N2NbTa (10-10) [P-62m, hexagonal], 5.9 Å film by HSE12 (remark: doubtful: it includes the strain energy of another functional's geometry) => surface energy per unit area 3.5 J m⁻²
Co3PdPt (11-20) [R3m, rhombohedral], 7.9 Å film by GGA-PBEsol => DOS near EF (about ±0.2 eV) 1.086 states/eV per atom, spin polarization near EF -69.59 %, maximum spin magnetic moment on a single atom 2.075 Bohr magnetons
AgSb3 (10-10) [R-3m, rhombohedral], 12.1 Å film by r2SCAN+D3(BJ) => vacuum work function 4.3 eV
C7Hf3Ta4 [C2/m, monoclinic], neutral vacant tantalum site (site 2 of 2), 42-atom cell, from the pure elements by TM (remark: doubtful: it includes the strain energy of another functional's geometry) => formation enthalpy 4.9 eV
Co2Fe13Ni [P4/mmm, tetragonal], manganese at the cobalt position (site 1 of 2), 1 in 4 by r2SCAN meta-GGA => energy of substitution 0.8 eV
AlPSSi, neutral sulfur on the phosphorus site in a sheet, 48-atom cell, from the pure elements by GGA-PBEsol => formation enthalpy 0.3 eV
Sc3AuGa2 [P4/mmm] by GGA-PBEsol => stiffness matrix element C44 65.52 GPa, isotropic Poisson ratio (VRH) 0.310, polycrystalline P-wave velocity 4.590 km/s, polycrystalline transverse sound velocity 2.410 km/s, θD from the mean sound velocity 303.6 K
MoPtSe6V [Cm, monoclinic], 2D form, 2 layers by vdW-DF-cx => vacuum work function 5.5 eV
Fe3N2 [Pnma, orthorhombic] by r2SCAN meta-GGA => unit-cell parameter a 5.798 Å, unit-cell edge length b 2.777 Å, c-axis length 11.18 Å, density ρ 7.211 g cm⁻³, average nearest-neighbor distance 2.023 Å, separation of the closest pair of atoms 1.935 Å
As2Ga6NP3 [Pm, monoclinic] by GFN1-xTB (tight binding) => bulk modulus 66 GPa
AgPd2Pt8 [C2/m, monoclinic] by PET-OMat-S (machine-learned potential) => formation energy per atom 0.0 eV per atom
FeSn4 [P4/mcc], (101) surface, 4.2 Å film by r2SCAN meta-GGA => net spin moment 0.4 Bohr magnetons per atom
Ag2GaZn8 (100) [C2/m, monoclinic], 20.1 Å film by N12 (remark: doubtful: it includes the strain energy of another functional's geometry) => surface energy per unit area 1.1 J m⁻²
Y2CuSe [P21/m], neutral Y vacancy (7-fold site), 32-atom cell by GGA-PBEsol => DOS near EF (about ±0.4 eV) 0.649 states/eV per atom
Mo2NbSe4Te2, bismuth at the molybdenum position (next to 6 Se) in a sheet, 1 in 6 by AM05 => DOS near EF (about ±0.4 eV) 0.543 states/eV per atom
Pb6SSeTe4 [P1, triclinic] by HSE06 hybrid DFT => computed largest gap near EF 0.831 eV, computed HOMO-LUMO gap 0.831 eV
Zr5N5O2 [C2/m], neutral C interstitial, 36-atom cell, from the pure elements by GGA-PBEsol => formation enthalpy 2.4 eV
Co2P2Y (100) [P4/nmm, tetragonal], 5.8 Å film by GGA-PBEsol => DOS near EF (about ±0.2 eV) 0.954 states/eV per atom, maximum spin magnetic moment on a single atom 0.000 Bohr magnetons, spin polarization near EF -7.56 %
MgY2Pd3Al4 [P-4m2], neutral Kr interstitial, 30-atom cell by rMS-RPBEl => DOS near EF (about ±0.4 eV) 0.491 states/eV per atom
Cu2RuY8 (100) [C2/m, monoclinic], 8.1 Å film by r2SCAN meta-GGA => surface energy per unit area 1.2 J m⁻²
Al9Cu2Pt4 [P3m1, trigonal] by r2SCAN meta-GGA => unit-cell parameter a 4.206 Å, c-axis length 15.27 Å
Cd2O5Zn3 [Imm2, orthorhombic], gallium at the cadmium position, 1 in 6 by PBEsol+D3 (remark: doubtful: it includes the strain energy of another functional's geometry) => energy of substitution -2.0 eV
In2NSb [Pmc21, orthorhombic] by N12 => V/N 23 Å³/atom
HfNb2O8Ti (100) [Cmm2, orthorhombic], 10.1 Å film by r2SCAN meta-GGA => vacuum work function 4.2 eV
Ru3Pt2Ag [Cm] by r2SCAN meta-GGA => DOS near EF (about ±0.2 eV) 1.064 states/eV per atom
CdMg2O3 [Cmc21, orthorhombic] by GGA-PBEsol => electron effective mass m* 0.29 m_0
post-perovskite calcium tin oxide (110), 6.0 Å film by r2SCAN+D3(BJ)-ATM => surface energy per unit area 1.6 J m⁻²
Ca2O3V [Immm, orthorhombic] by DD-RSH-CAM => computed largest gap near EF 4.635 eV, computed HOMO-LUMO gap 4.635 eV, maximum spin magnetic moment on a single atom 2.464 Bohr magnetons
As4GaIn4Sb (010) [Cm, monoclinic], 4.3 Å film by MACE-MPA-0+D3(BJ) (machine-learned potential) => surface energy per unit area 0.6 J m⁻²
Zr3NbBi, (001) film, about 11 Å thick (on the ordered crystal's own axes), with Sb for the outermost Bi by r2SCAN meta-GGA => vacuum work function 4.0 eV
AlB3Co8 [P422, tetragonal] by OFR2 (remark: doubtful: it includes the strain energy of another functional's geometry) => formation energy per atom -0.1 eV per atom
MnFe2Ge [F-43m], (110) surface, 6.0 Å film by HSE06 hybrid DFT => net spin moment 2.3 Bohr magnetons per atom